Simulation summary

We ran DFT-r2SCAN on an ordered alloy with Te on 1 of 16 Si sites in Si (Fd-3m) (neutral Si15Te cell of symmetry F-43m, in shear on (111) along [11-2], other stresses relaxed) and found that its relative volume change at 17.5% shear strain is -1.0 %, its relative volume change at 21% shear strain is -1.5 %, its relative volume change at 24.5% shear strain is -2.1 %, its relative volume change at 28% shear strain is -2.6 %, its relative volume change at 31.5% shear strain is -3.4 % and its relative volume change at 35% shear strain is -4.2 %.
We ran DFT-r2SCAN on an O atom (bonded to 3 In; 3.98 Å from the defect) at an O vacancy holding two H (charge +2; as one H on metal and a hydroxyl; the missing O was bonded to 2 In and 1 Ga; nearest metals Ga at 1.8 Å, In at 2.3 Å, In at 2.4 Å, Ga at 3.2 Å and In at 3.4 Å) in amorphous InGaZnO4 of low density (5.24 g/cm³) (remark: not checked against measurements; a learned potential made the glass; without the cell's charged background, about 0.2 eV higher per unit of positive charge; with the core hole its sign may differ) and found that its ΔEB(O 1s, initial state) with respect to the pristine-film O average is 0.17 eV and its initial-state contribution to the O 1s binding energy shift, referenced to the same atom with no defect present is 0.04 eV.
We ran rev-vdW-DF2 on an adlayer of atomic F on Mo(111) (1.2 nm² cell) and found that its mean formation energy per adsorbate at 0.8 per nm², against F2(g) is -4.19 eV, its mean formation energy per adsorbate at 2.5 per nm², against F2(g) is -4.23 eV, its mean formation energy per adsorbate at 5.8 per nm², against F2(g) is -4.27 eV, its mean formation energy per adsorbate at 8.3 per nm², against F2(g) is -4.18 eV, its mean formation energy per adsorbate at 11.6 per nm², against F2(g) is -3.91 eV and its mean formation energy per adsorbate at 14.1 per nm², against F2(g) is -3.73 eV.
When the reaction Mo(CO)6 → Mo(CO)5* + CO at a full inhibitor layer of butanoic acid (bound by nPrCOOH + OH* → C4H7O2* + H2O; 3.4 per nm²) on OH-terminated amorphous SiO2 (4.1 OH nm⁻²) (in-plane cell area 1.45 nm²) is calculated with optB88-vdW//r2SCAN+rVV10 (remark: not checked against measurements; one patch of a glass that a learned potential made; the slab has a lower form), the ΔE‡ relative to the separated reactants is 0.75 eV, the activation barrier from the adsorbed state is 1.49 eV, the TS energy on the inhibited surface relative to that on the uninhibited surface, each at its best site is 0.61 eV, the adsorbed-product state energy with respect to the isolated reactants is 0.26 eV and the reaction energy including product desorption, relative to the separated reactants is 0.67 eV.
When the reaction of adsorbed Al(CH3) with adsorbed H to form adsorbed Al and adsorbed CH4 on Ru(0001) is calculated with optB88-vdW//rev-vdW-DF2 (remark: this method puts whole depositions too far uphill), the ΔrE for separately adsorbed species is 0.64 eV.
We ran r2SCAN+rVV10 on Ru_3/β-Si3N4(10-10), NH2 density 4.5 nm⁻², NH density 4.5 nm⁻² (remark: this method missed its lab check; reactions weren't searched for, so a lower one may exist) and found that its energy of a surface-bond-breaking form relative to the ground-state intact form is -0.80 eV.
When the reaction Hf* + 4 F* + SiBr4(g) → Hf vacancy + HfF3Br(g) + SiFBr3(g) at a top Hf atom (originally bonded to already come out onto the surface, 6.3 Å from its site, and has 6 F) on fluorinated m-HfO2(-111), F areal density 18.3 × 10¹⁴ cm⁻² (1.31 nm² supercell with the surface rebuilt) is calculated with RPBE//r2SCAN+rVV10 (remark: r2SCAN+rVV10 missed its lab check on which materials etch; the surface has many rebuilt forms, and lower ones may exist; the surface is metastable, as it has a lower form), the total reaction energy per atom removed is 0.80 eV.